Compound & System & Theory & Remark & Hopping distance for the barrier crossing [Å] & Maximum net displacement of a glass atom in the jump over the barrier [Å] & Activation energy for that single hop out of the shallower well (coarser computational settings) [eV] & Barrier height of that single hop above the lower of its two minima, at coarser numerical settings [eV] \\
\hline
non-crystalline La$_2$Si$_2$O$_7$ & one Ne atom, diffusion bottleneck in a single cell, its center 1.87 Å from the closest atom of the guest-free glass, closest contact d(Ne–O) = 2.37 Å & r2SCAN+rVV10 & a learned potential made the glass; bonds of the glass change; the gas only turns or shifts at the saddle; the top is approximate, as no saddle converged & 0.4 & 0.5 & 0.00 & 0.10 \\
non-crystalline As$_2$Se$_3$ & one He atom, diffusion bottleneck in a single cell, its center 2.15 Å from the closest atom of the guest-free glass, closest contact d(He–Se) = 2.62 Å & r2SCAN+rVV10 & a learned potential made the glass; the top is approximate, as no saddle converged & 5.3 & 0.7 & 0.21 & 0.39 \\
non-crystalline Sc$_2$O$_3$ & one Kr atom, at one cell's bottleneck, in a ring of 5 Sc and 5 O atoms, centred 1.29 Å from the nearest atom of the undisturbed glass, closest contact Kr to O 2.54 Å & r2SCAN+rVV10 & a learned potential made the glass; bonds of the glass change; a lower path may be missing & 2.3 & 2.3 & 1.09 & 1.71 \\
amorphous GeSe2 & one CH4 molecule, at one cell's bottleneck, centred 2.13 Å from the nearest atom of the undisturbed glass, closest contact H to Se 2.56 Å & r2SCAN+rVV10 & a learned potential made the glass & 6.4 & 0.8 & 0.19 & 1.01 \\
non-crystalline TiSi$_2$O$_6$ & one Kr atom, at one cell's bottleneck, in a ring of 2 Ti, 4 Si and 6 O atoms, centred 2.2 Å from the nearest atom of the undisturbed glass, closest contact Kr to O 2.73 Å & r2SCAN+rVV10 & a learned potential made the glass; bonds of the glass change & 6.9 & 0.4 & 1.89 & 1.94 \\
amorphous GeO2 & one HF molecule, at one cell's bottleneck, centred 3.02 Å from the nearest atom of the undisturbed glass, closest contact H to O 2.35 Å & r2SCAN+rVV10 & a learned potential made the glass; a lower path may be missing & 4.2 & 0.2 & 0.15 & 0.42 \\
organosilicate glass (SiCOH) with one methyl group to each Si (modelled as Si22C22O33H66) & one Kr atom, at one cell's bottleneck, centred 1.68 Å from the nearest atom of the undisturbed glass, closest contact Kr to H 2.71 Å & r2SCAN+rVV10 & the glass is a bond-switching model; the gas only turns or shifts at the saddle; the top is approximate, as no saddle converged & 0.1 & 1.8 & 0.31 & 0.31 \\